Calculated properties

* Sr2Mg3ZnSn4 (P-4m2): r2SCAN plasma frequency 4.24 eV, rms Fermi velocity 10.3 ×10⁵ m/s, resistivity times mean free path 34.0 ×10⁻¹⁶ Ω m², lowest plasma frequency 0.71 eV, highest plasma frequency 5.17 eV, resistivity times mean free path along best axis 23.3 ×10⁻¹⁶ Ω m²